Computed values

r2SCAN+rVV10 gives Ba₂Se₆Y₃ (C2/m) a N(E_F) of 0.27 per eV per atom.
DFT (r2SCAN) predicts that ZrIrSn (F-43m) has a plasma energy ħω_p of 3.82 eV, an rms band velocity at the Fermi level of 2.75 ×10⁵ m/s and an electrical resistivity times electron MFP of 10.0 ×10⁻¹⁶ Ω m².
r2SCAN+rVV10 predicts that C₁₂H₁₅Cl₂CoN₄O (P1̄) has an average electron effective mass of 7.50 m0.
r2SCAN+rVV10 shifted to the HSE06 gap gives ordered MgTe₀.₅Se₀.₅ (I4̄2d) a direct absorption onset at α = 1 μm⁻¹ of 3.39 eV, a theoretical optical absorption onset relative to E_g of 0.12 eV, a direct absorption onset at α = 10 μm⁻¹ of 4.24 eV, a direct-transition absorption coefficient α(589 nm) of 0.00 per μm and a maximum theoretical PV efficiency for a 0.5-micrometer-thick absorber (direct absorption only) of 1.9 %.
DFT (r2SCAN) gives BaIrY₃ (P2₁/m) a N(E_F) including spin-orbit coupling of 0.78 per eV per atom.
DFT (r2SCAN) predicts that Ag4Au5 (I4/mmm) has a reflectivity at 450 nm of 53 %, a reflectivity at 550 nm of 81 %, a reflectivity at 633 nm of 92 % and a reflectivity at 650 nm of 93 %.
DFT (r2SCAN) gives Ga₈Mg (I4/mmm) a ħω_p (intraband, unscreened) of 9.26 eV, a first (lowest) plasmon energy of 13.65 eV, a LSPR quality factor −ε′/ε″ (λ = 633 nm) of 2.7, a solar energy absorption of an opaque layer of 9 %, a VLT (10 nm film) of 8 % and a width of the hyperbolic region of 0.00 eV.
DFT (r2SCAN) gives IrOSc₃ (Cmcm) an atomic volume of 16.1 Å³/atom.
DFT (r2SCAN) predicts that CrNb₂Te₄ (C2/m) has a magnetic moment per atom of 0.00 μB per atom.
DFT (r2SCAN) predicts that Ca₃Ga₂Pd₄ (C2/m) has a shortest Pd–Ga bond length of 2.53 angstrom and a shortest Ca–Pd bond length of 2.95 angstrom.
DFT (r2SCAN) gives MgO₆WZr (P4₂nm) a density of states effective mass for electrons of 5.5 m0, a conduction band effective density of states N_c at room temperature of 3.2e+20 per cm³, an energy separation to the next conduction band of 0.24 eV, an effective mass of a hole (m*_h) of 2.1 m0, a m*_DOS,h of 2.1 m0 and a 300 K effective density of valence-band states N_V of 7.5e+19 per cm³.
DFT (r2SCAN) gives BiMg₂Pd (Pmma) an optical absorption per unit volume of a small spherical particle in water between 400 and 700 nm of 20 μm²/μm³ and an optical absorption per unit volume of a small spherical particle in water between 700 and 1350 nm of 3.7 μm²/μm³.
hybrid DFT (HSE06) gives lambda-BO₃Pr (remark: 4f levels left out) a theoretical minimum direct band gap of 6.34 eV.
hybrid DFT (HSE06) predicts that Cl₂Pb₃Se₂ (C2/m) has a theoretical bandgap energy of 1.80 eV.
r2SCAN with spin–orbit coupling predicts that C₃O₁₁Tl₄U (C2/c) has a SOC-corrected r2SCAN band gap of 1.93 eV.
DFT (r2SCAN) gives Ca4Ge5Si2 (P2/m) a ħω_p (intraband, unscreened) of 3.48 eV, a lowest principal unscreened plasma frequency of 3.12 eV, a first (lowest) plasmon energy of 13.91 eV, a solar energy absorption of an opaque layer of 47 %, a VLT (10 nm film) of 26 % and a width of the hyperbolic region of 0.00 eV.